First-principles data

formula, symmetry, method, B_0 [GPa]
GaInSeTe, "P3m1, no. 156", rVV10, 27